Calculated properties

formula	symmetry	case	functional	E$_{form}$ [eV]
ZrRuSi	Cc, #9	neutral ruthenium antisite on the silicon site (next to 6 Ru and 3 Zr), vs. pure elements, 36 atoms/cell	r²SCAN	2.21
RbMgH2F	P4/mmm	neutral Mg vacancy, 40-atom cell, from the pure elements	r²SCAN	6.55